First-principles data

crystal & symmetry & functional & calculated minimum direct band gap [eV] \\
\hline
In6AsO12 & R-3 & HSE06 hybrid DFT & 0.45 \\